Simulation summary

* lithium lead antimonide LiPbSb (space group P4/nmm): HSE06 calculated smallest direct gap 1.18 eV, calculated electronic band gap Eg with SOC included 0.00 eV
* Pd-Pt-Au compound Pd2Pt9Au (space group P4/mmm): r2SCAN 4d orbital population per Pd atom (occupied states) 9.2, normalized first moment of the occupied Pd 4d projected density of states about EF -2.83 eV, 5d orbital population per Pt atom (occupied states) 8.9, normalized first moment of the occupied Pt 5d projected density of states about EF -3.20 eV, 5d orbital population per Au atom (occupied states) 9.7, normalized first moment of the occupied Au 5d projected density of states about EF -4.38 eV
* Y3O3Te (space group R-3): r2SCAN 5p orbital population per Te atom (occupied states) 4.7, occupied Te 5p band centre relative to the VBM -3.51 eV
* Cu-Zn-Ga compound CuZn6Ga2 (space group Immm): r2SCAN spectral position of the reflectivity minimum 520 nm, minimum reflectance of the dip 59 %
* rubidium plutonium vanadium sulfide Rb3Pu3VS8 (space group R-3m): r2SCAN+rVV10 absolute value of the spin moment μS at the Pu site (SOC included) 4.31 μ_B, absolute value of the spin moment μS at the V site (SOC included) 1.87 μ_B, net spin moment μS from a spin-orbit calculation 15.56 μB per formula unit
* Zr-Ti-Nb compound ZrTiNb (space group Pm): r2SCAN energy above the convex hull 118 meV per atom, crystal binding energy relative to isolated atoms 5.48 eV per atom, theoretical density 6.59 g/cm^3
* lanthanum nickel palladium silicide La2NiPdSi4 (space group Amm2): r2SCAN C44 76.9 GPa, C55 80.3 GPa, C66 58.2 GPa
* LiNbO3-type LiOsO3 (space group R3c): r2SCAN band gap pressure coefficient -6.3 meV/GPa, calculated derivative of the band gap with respect to ln V 1.07 eV, calculated V(∂Eg^dir/∂V) 0.43 eV, d(log moment)/d(log volume) 0.50, modulus of hydrostatic compression 171 GPa
* cesium sodium silver arsenide CsNaAgAs (space group P2_1/m): r2SCAN+rVV10 shifted to the HSE06 gap RI (long-wavelength limit) 2.67, ε∞ 7.15, RI at 589 nm 3.20, birefringence in the long-wavelength limit 0.534, birefringence at 589 nm 0.635, direct absorption onset at α = 1 μm⁻¹ 1.69 eV
* Pt-Ag-Au compound PtAg6Au8 (space group R-3): r2SCAN V/N 18 Å^3/atom
* orthoferrite SmFeO3 (space group Pnma): r2SCAN+U b-axis hole mass mh,b 1.8 m_0, hole eff. mass (a direction) 1.9 m_0, hole effective mass along the c axis 2.0 m_0
* cesium lutetium manganese sulfide CsLuMnS3 (space group Cmcm): r2SCAN+rVV10 energy above the convex hull 3 meV per atom, crystal binding energy relative to isolated atoms 4.82 eV per atom, theoretical density 4.84 g/cm^3
* CaPdGaGe2 (space group I4mm): r2SCAN imaginary part of the interband dielectric function at 3 eV 13, imaginary part of the interband dielectric function at 5 eV 6.8
* TlSe-type TlInS2 (space group I4/mcm): r2SCAN + spin-orbit coupling spin splitting of the valence band 0.00 meV, linear-in-k valence-band spin-splitting parameter 0.00 eV Å, spin splitting of the conduction band 0.00 meV, CB spin-splitting coefficient α 0.00 eV Å
* V2Mo4Ge3C3 (space group C2/c): r2SCAN V/N 13 Å^3/atom
* strontium lanthanum silver selenide Sr2LaAgSe4 (space group P2/m): r2SCAN+rVV10 principal component of the electric field gradient at the silver site 2.45 ×10²¹ V/m², Ag-site field-gradient asymmetry parameter 0.26, principal component of the electric field gradient at the lanthanum site -4.33 ×10²¹ V/m², La-site field-gradient asymmetry parameter 0.61, La quadrupolar coupling magnitude 21.5 MHz, highest nuclear quadrupole resonance frequency of lanthanum 4.44 MHz
* nickel palladium selenide NiPdSe (space group Pnma): r2SCAN 3d orbital population per Ni atom (occupied states) 8.9, normalized first moment of the occupied Ni 3d projected density of states about EF -1.98 eV, 4d orbital population per Pd atom (occupied states) 9.3, normalized first moment of the occupied Pd 4d projected density of states about EF -2.82 eV, 4p orbital population per Se atom (occupied states) 4.4, normalized first moment of the occupied Se 4p projected density of states about EF -5.52 eV
* calcium yttrium palladium silicide CaYPd2Si4 (space group Amm2): r2SCAN absorption cross section per unit volume of a small sphere in water from 400 to 700 nm 19 μm²/μm³, absorption cross section per unit volume of a small sphere in water from 700 to 1350 nm 8.6 μm²/μm³
* sodium beryllium oxide Na6BeO4 (space group P6_3mc): r2SCAN shifted to the HSE06 gap refractive index for 589 nm light polarised normal to the c axis 1.68, refractive index nc at 589 nm 1.65
* Ni4ZnAl5 (space group P4/mmm): r2SCAN width of the hyperbolic region 0.00 eV, average interband ε₂ between 800 and 2500 nm 29
* Co2O(AsO4) (space group Pnnm): r2SCAN+U me* 1.70 m_0
* CaNiRuGe2 (space group I-4m2): r2SCAN free-carrier plasma energy without interband screening 4.05 eV, minimum unscreened plasma energy over polarizations 3.74 eV, lowest-energy plasmon 16.19 eV, total solar absorptance of an opaque surface 48 %, luminous transmittance of a 10 nm thick film 35 %, width of the hyperbolic region 0.00 eV
* K2LiOCl (space group P4/mmm): r2SCAN + spin-orbit coupling spin splitting of the valence band 0.00 meV, linear-in-k valence-band spin-splitting parameter 0.00 eV Å, spin splitting of the conduction band 0.00 meV, CB spin-splitting coefficient α 0.00 eV Å
* Sr8Sb4OF2 (space group I4/mmm): r2SCAN+rVV10 shifted to the HSE06 gap RI (long-wavelength limit) 2.64, ε∞ 6.95, RI at 589 nm 3.04, birefringence in the long-wavelength limit 0.081, birefringence at 589 nm 0.093, direct absorption onset at α = 1 μm⁻¹ 1.67 eV
* MgIn3Sn4 (space group P4/mmm): r2SCAN 450 nm reflectance 86 %, 550 nm reflectance 85 %, 633 nm reflectance 85 %, 650 nm reflectance 85 %
* magnesium zirconium manganese germanide MgZrMn2Ge2 (space group P4mm): r2SCAN maximum integrated spin magnetization within an atomic sphere 3.52 μ_B, total energy of the lowest non-AM ordering minus that of the lowest AM ordering -45 meV per magnetic atom
* rubidium neptunium plutonium oxide Rb4NpPu3O8 (space group R-3m): r2SCAN basal-plane hole effective mass 11 m_0
* zirconium iron cobalt phosphide Zr4FeCoP2 (space group Pm): r2SCAN first-neighbor distance r(Co–P) 2.31 Å, first-neighbor distance r(Fe–P) 2.35 Å, first-neighbor distance r(Zr–Co) 2.64 Å, first-neighbor distance r(Zr–Fe) 2.67 Å
* C12H8IN3 (space group P-1): r2SCAN+rVV10 calculated smallest direct gap 3.07 eV, calculated electronic band gap Eg with SOC included 3.00 eV
* Ti2MnNiRh2Al2 (space group P-4m2): r2SCAN formation energy -0.8 eV per atom
* V-Cr-Sn compound V3Cr3Sn2 (space group R32): r2SCAN 5p orbital population per Sn atom (occupied states) 3.3, normalized first moment of the occupied Sn 5p projected density of states about EF -3.65 eV
* calcium cobalt platinum silicide Ca2CoPt3Si4 (space group P-4m2): r2SCAN density of states at the Fermi energy including spin-orbit interaction 0.42 per eV per atom, atomization energy per atom with SOC 5.18 eV per atom